Computed values

According to BLYP, Ca2Fe2N3 (C2/m) has a theoretical VBM–CBM gap of 0.00 eV.